{"formula": "Bi3Sb5", "sg": "Cm, No. 8", "case": "ordered, space group Cm, 42% unlike pairs", "xc": "PBE", "ΔE relative to the R3m configuration [meV/atom]": 8.445}
{"formula": "Cs2ZnSeSO6", "sg": "R-3m, No. 166", "case": "ordered, space group R-3m, 100% unlike pairs", "xc": "PBEsol", "ΔE relative to the R3m configuration [meV/atom]": 1.651}
{"formula": "Sc4In3N7", "sg": "R-3m", "case": "R-3m order with 14% unlike pairs", "xc": "PW91", "remark": "doubtful: it includes the strain energy of another functional's geometry", "ΔE relative to the R3m configuration [meV/atom]": -8.072}
{"formula": "GaAlP2", "sg": "Ima2", "xc": "PBE", "ΔE relative to the R3m configuration [meV/atom]": 0.341}
{"formula": "Al2CO", "sg": "Ima2, No. 46", "xc": "PBE+D3(BJ)", "ΔE relative to the R3m configuration [meV/atom]": -67.90}
{"formula": "Y3Sc4N7", "sg": "R-3m, No. 166", "case": "ordered, space group R-3m, 14% unlike pairs", "xc": "SCAN", "remark": "doubtful: it includes the strain energy of another functional's geometry", "ΔE relative to the R3m configuration [meV/atom]": 1.425}
{"formula": "B2NP", "sg": "R3m, No. 160", "case": "ordered, space group Pm, 50% unlike pairs", "xc": "PBE", "ΔE relative to the R3m configuration [meV/atom]": 0.000}
{"formula": "Cd2SeTe", "sg": "P-4m2, No. 115", "xc": "r2SCAN", "ΔE relative to the R3m configuration [meV/atom]": -4.721}